First-principles data

Formula	Symmetry	Case	lab value	Method	Work function φ [eV]
(001)-oriented Cu4ZnAl surface	Pmmn	-	-	r²SCAN	4.49
MgTa2C3	C2/m	(131) surface	-	r²SCAN	4.29
(001)-oriented La2Pt surface	Pnma	-	-	r²SCAN	2.49
(114)-oriented ZrIn2 surface	I41/amd	-	-	r²SCAN	4.15
(111)-oriented CaB6 surface	Pm-3m	-	CaB6 (Pm-3m): work function 2.86 eV (thermionic emission)	r2SCAN+rVV10	4.70
(023)-oriented Y2AcSeS3 surface	Cmcm	-	-	r²SCAN	3.56
(11-2)-oriented WSi2 surface	C2/m	-	WSi2 (I4/mmm): work function 4.7 eV (300 K)	r²SCAN	4.44
(100)-oriented TlNiO3 surface	Pnma	-	-	r²SCAN	6.12
(10-11)-oriented LaCo2Al9 surface	P6/mmm	non-spin-polarized	-	r²SCAN	3.78
(311)-oriented Y2RuCu surface	Fm-3m	-	-	r²SCAN	3.10
(112)-oriented Fe4AlSi3 surface	P4/mmm	non-spin-polarized	-	r²SCAN	4.86
(221)-oriented L21 Cu2HfAl surface	-	-	-	r²SCAN	3.86
(131)-oriented HfIr surface	Cmcm	-	-	r²SCAN	4.29
(0001)-oriented Rb2Sc6Se6S3 surface	P-31m	-	-	r²SCAN	2.38
Ti2AgN	P-3m1	(0001) surface	-	r²SCAN	3.92
(101)-oriented Sr4In2N surface	I41/amd	-	-	r²SCAN	2.35
(0001)-oriented In2Ti6N7 surface	P-3m1	-	-	r²SCAN	3.24
(130)-oriented YSc4O6 surface	Cmcm	-	-	r²SCAN	2.42
(120)-oriented Ga3TcN4 surface	Pmn21	-	-	r²SCAN	4.93
(312)-oriented MnFe6Si surface	Pm-3	-	-	r²SCAN	4.15
(10-10)-oriented CeB2 surface	P6/mmm	-	-	r²SCAN	2.12
(111)-oriented In4PbBi3 surface	I4/mcm	-	-	r2SCAN+rVV10	4.11
(001)-oriented V9Mn8Fe2 surface	I4/mmm	-	-	r²SCAN	3.96
(0001)-oriented Hf3Cd2N2 surface	R-3m	-	-	r²SCAN	4.25
(031)-oriented Pt3Ga2GeSi3 surface	Pmmn	-	-	r²SCAN	4.78
Nb3ReOs	R-3m	(10-14) surface	-	r²SCAN	3.68
(100)-oriented HfAuAl surface	F-43m	-	-	r²SCAN	4.25
DyCo2B2	I4/mmm	(103) surface, no spin	-	r²SCAN	3.94
YPd	Pnma	(310) surface	-	r²SCAN	3.31
(20-1)-oriented LuZrCo2Si2 surface	P21/m	non-spin-polarized	-	PBEsol	3.82
(01-13)-oriented Fe8Ga surface	P-3m1	-	-	r²SCAN	4.78
Mg2Pt7Au	P4/mmm	(113) surface	-	r²SCAN	4.80